Computed values

Compound & Symmetry & Case & Method & Result \\
\hline
rocksaline MgMoN2 & - & ε_biax = +4.5% in the (10-10) plane & r2SCAN & minimum optical phonon frequency ω_min at the Γ point (imaginary modes negative) 96.52 1/cm; relative permittivity ε_r (electronic contribution, averaged over directions) 11.45; mean long-wavelength refractive index 3.384 \\
Hf3Sn & No. 223 & constrained to the Nb3Sn lattice & HSE06 & minimum optical phonon frequency ω_min at the Γ point (imaginary modes negative) 98.29 1/cm \\
Mo3WN2 & No. 25 & uniaxial strain ε = +2% along [001] & PBEsol & minimum optical phonon frequency ω_min at the Γ point (imaginary modes negative) 131.5 1/cm \\
AuCuGa2O4 & No. 187 & under 8 GPa pressure & r2SCAN & minimum optical phonon frequency ω_min at the Γ point (imaginary modes negative) 44.60 1/cm \\
HgPb3Se3Te & No. 160 & under 2 GPa pressure & PBEsol & minimum optical phonon frequency ω_min at the Γ point (imaginary modes negative) 23.10 1/cm \\
wurtzite indium nitride & No. 186 & +3% [1-100]/[0001] shear strain & PBEsol & minimum optical phonon frequency ω_min at the Γ point (imaginary modes negative) 83.52 1/cm \\
YHfPdCu & No. 216 & - & SevenNet-0 (machine-learned potential) & minimum optical phonon frequency ω_min at the Γ point (imaginary modes negative) 61.64 1/cm \\
Hf2SnS3Se3 & No. 156 & - & r²SCAN+D3(BJ) & minimum optical phonon frequency ω_min at the Γ point (imaginary modes negative) 18.21 1/cm \\
BaMoN2 & No. 129 & constrained to the BaSnN2 lattice & PET-MAD-S 1.6 (machine-learned potential) & minimum optical phonon frequency ω_min at the Γ point (imaginary modes negative) -191.1 1/cm \\
InAl3P4 & I-42m & - & PBEsol & minimum optical phonon frequency ω_min at the Γ point (imaginary modes negative) 101.2 1/cm; mean κ_lat (T = 300 K) 24.85 W/(m·K); κ_L (⊥ c, 300 K) 25.84 W/(m·K); lattice contribution to the c-axis thermal conductivity at 300 K 22.87 W/(m·K); isotopically pure lattice thermal conductivity κ_pure at 300 K, averaged over x, y and z 24.91 W/(m·K) \\
calcium indate (CaIn2O4) & No. 63 & ε_biax = +1.5% in the (100) plane & SevenNet-l3i5+D3(BJ) (machine-learned potential) & minimum optical phonon frequency ω_min at the Γ point (imaginary modes negative) 47.59 1/cm \\
Mg3GeTe4 & No. 121 & - & SevenNet-0 (machine-learned potential) & minimum optical phonon frequency ω_min at the Γ point (imaginary modes negative) 39.12 1/cm \\
Ti2Sn & I4/mmm & +3.6% shear strain between [001] and [100] & rev-vdW-DF2 & minimum optical phonon frequency ω_min at the Γ point (imaginary modes negative) 172.7 1/cm \\
AlBiO3 & C2/m & +2% biaxial strain in the (001) plane & r2SCAN & minimum optical phonon frequency ω_min at the Γ point (imaginary modes negative) 68.48 1/cm \\
titanium tritelluride (TiTe3) & No. 11 & under 8 GPa pressure & HSE06+D3(BJ) & minimum optical phonon frequency ω_min at the Γ point (imaginary modes negative) 54.53 1/cm \\
HfPtZn2 & No. 216 & - & WC & minimum optical phonon frequency ω_min at the Γ point (imaginary modes negative) 124.2 1/cm \\